Within PBE, Ta₂GeTe (Imm2) (-1.5% isotropic strain within the (010) plane) is found to have a theoretical bandgap energy of 0.0 eV.

A sheet of Mo2Se2TeS (+3% biaxial strain in its plane) was studied in vdW-DF-cx, where its vacuum work function equals 5.3 eV.

VCrSi₂ (P2₁) was studied in vdW-DF, where its theoretical bandgap energy equals 0.0 eV.

AlB3N4 (Imm2) (at 0.5 GPa) was studied in GLLB-SC, where its theoretical lowest direct band-gap energy E_dir equals 5.468 eV.